{"formula": "Hf segregated at the Σ3 (112)[1-10] symmetric tilt grain boundary in fcc Rh", "case": "solute coverage of one atom per 0.71 nm²", "xc": "PBEsol", "remark": "the same calculation in r2SCAN missed its lab check", "E_seg,min (from a bulk Rh substitutional site, negative if bound) [eV]": -0.30}